Simulation summary

We ran LAK on Sc5Al2P7 [C2/m] (-1% biaxial strain in the (010) plane) and found that its electronic density of states near the Fermi level (within about 0.4 eV) is 0.086 states/eV per atom.
When Mg14WGa [Amm2] is calculated with PBE+D3(BJ)-ATM, the electronic density of states near the Fermi level (within about 0.4 eV) is 0.542 states/eV per atom.
We ran PBE on MnFe2Co4Ni5 [Pmmm] and found that its electronic density of states near the Fermi level (within about 0.4 eV) is 1.006 states/eV per atom, its spin polarisation of the electronic states near the Fermi level is -17.06 % and its largest on-site spin moment is 2.720 μ_B.
We ran PW91 on NbW3Si8 [Immm] (remark: doubtful: the average over energy may be far from the value at the Fermi level itself, and can even change the other way) and found that its electronic density of states near the Fermi level (within about 0.4 eV) is 0.234 states/eV per atom.
When W2Mo5N7 [P-6m2] (+3% biaxial strain in the (0001) plane) is calculated with PBEsol, the electronic density of states near the Fermi level (within about 0.4 eV) is 0.586 states/eV per atom, the ΔE vs. the undeformed cell is 37.19 meV/atom and the ⟨σ_∥⟩ (tension positive) is 19.02 GPa.
When HfZr2Ti3N6 [P3m1] (-0.5% biaxial strain in the (11-20) plane) is calculated with PBE, the electronic density of states near the Fermi level (within about 0.4 eV) is 0.379 states/eV per atom, the ΔE vs. the undeformed cell is 0.948 meV/atom and the ⟨σ_∥⟩ (tension positive) is -2.638 GPa.
We ran PBEsol on NaLiTaO2 [Cm] and found that its electronic density of states near the Fermi level (within about 0.4 eV) is 0.277 states/eV per atom.
When InB2N3 [C2/m] is calculated with rev-vdW-DF2, the electronic density of states near the Fermi level (within about 0.4 eV) is 0.077 states/eV per atom.
We ran vdW-DF-C09 on HfVTi2O8 [Cmmm] (+1.6% uniaxial strain along [100]) (remark: doubtful) and found that its electronic density of states near the Fermi level (within about 0.4 eV) is 0.274 states/eV per atom and its spin polarisation of the electronic states near the Fermi level is 90.05 %.
We ran PBEsol on SnGe3 [Cm] (+1.5% shear strain between [001] and [100]) and found that its electronic density of states near the Fermi level (within about 0.4 eV) is 0.107 states/eV per atom, its ΔE vs. the undeformed cell is 0.552 meV/atom and its stress in shear is 0.456 GPa.
We ran r2SCAN on CoNiSi4 [C2/m] (+3% uniaxial strain along [001]) and found that its electronic density of states near the Fermi level (within about 0.4 eV) is 0.179 states/eV per atom.
When Lu2FeGa8 [P4/mmm] is calculated with PW91, the electronic density of states near the Fermi level (within about 0.4 eV) is 0.413 states/eV per atom.
We ran MS2 on MnZn6 [Cmmm] and found that its electronic density of states near the Fermi level (within about 0.4 eV) is 0.387 states/eV per atom, its spin polarisation of the electronic states near the Fermi level is -33.04 % and its largest on-site spin moment is 3.191 μ_B.
We ran GFN1-xTB (tight binding) on W2MoVS8 [Pmm2] (+1.5% biaxial strain in the (010) plane) and found that its electronic density of states near the Fermi level (within about 0.4 eV) is 0.412 states/eV per atom, its ΔE vs. the undeformed cell is 4.306 meV/atom and its ⟨σ_∥⟩ (tension positive) is 2.547 GPa.
We ran LDA on WRe2SnTe8 [Pm] (at 6 GPa) and found that its electronic density of states near the Fermi level (within about 0.4 eV) is 0.538 states/eV per atom.
We ran MS2 on ScMn2AlC [P4/mmm] (spins ferromagnetic) and found that its electronic density of states near the Fermi level (within about 0.4 eV) is 0.562 states/eV per atom, its spin polarisation of the electronic states near the Fermi level is -12.57 % and its largest on-site spin moment is 1.550 μ_B.
When CrTi6C4Si [P-6m2] is calculated with PBEsol, the electronic density of states near the Fermi level (within about 0.4 eV) is 0.434 states/eV per atom, the spin polarisation of the electronic states near the Fermi level is 3.52 % and the largest on-site spin moment is 2.453 μ_B.
When ZrNi6Si6 [P6/mmm] (+1.5% uniaxial strain along [0001], other dimensions held) is calculated with r2SCAN, the electronic density of states near the Fermi level (within about 0.4 eV) is 0.556 states/eV per atom, the ΔE vs. the undeformed cell is 3.825 meV/atom and the stress along the uniaxial loading direction (positive for tension) is 6.689 GPa.
We ran LDA on WSnS3Te [P21/m] and found that its electronic density of states near the Fermi level (within about 0.4 eV) is 0.332 states/eV per atom.
When Hf3Zr3SiC2N3 [Cm] is calculated with PBEsol, the electronic density of states near the Fermi level (within about 0.4 eV) is 0.280 states/eV per atom.
We ran SCAN on WNbSi4 [Cmme] and found that its electronic density of states near the Fermi level (within about 0.4 eV) is 0.245 states/eV per atom.
When Pt4SSe4Te3 [P3m1] (+1.5% biaxial strain in the (0001) plane) is calculated with PBE+D3(BJ) (remark: doubtful: the average over energy may be far from the value at the Fermi level itself, and can even change the other way), the electronic density of states near the Fermi level (within about 0.4 eV) is 0.319 states/eV per atom.
We ran r2SCAN on Zr3NbO8 [Pmmm] (remark: doubtful) and found that its electronic density of states near the Fermi level (within about 0.4 eV) is 0.330 states/eV per atom.
We ran PBE on Ru2Co2Cu3Al7 [P4mm] (+1.6% biaxial strain in the (001) plane) and found that its electronic density of states near the Fermi level (within about 0.4 eV) is 0.424 states/eV per atom, its spin polarisation of the electronic states near the Fermi level is -0.05 %, its largest on-site spin moment is 0.381 μ_B, its ΔE vs. the undeformed cell is 3.589 meV/atom and its ⟨σ_∥⟩ (tension positive) is 2.469 GPa.